D019 MoRh₃ (101̄1) (top layer MoRh, then 2 Rh) was studied in r²SCAN, where its vacuum work function equals 4.5 eV.
MnNiAs (112̄1) (P6̄2m, No. 189) (top layer 2 As, then 2 Mn) was studied in r²SCAN, where its vacuum work function equals 4.5 eV.
Within r²SCAN, TiCoNiIr (100) (Pmmm, No. 47) (top layer TiNi, then CoIr) is found to have a vacuum work function of 4.4 eV.
Within r²SCAN, Ba₆NiPd (0001) (P3̄1c, No. 163) (top layer half a plane of Pd, then 3 Ba) is found to have a vacuum work function of 2.8 eV.